Computed values

BaZnSbF (P4/nmm, no. 129) | r²SCAN | bulk-to-shear modulus ratio 2.34 | longitudinal sound velocity 3.53 km/s | transverse sound velocity 1.84 km/s | Debye velocity 2.06 km/s | characteristic Debye temperature Θ 212 K | κL,min 0.48 W/(m K)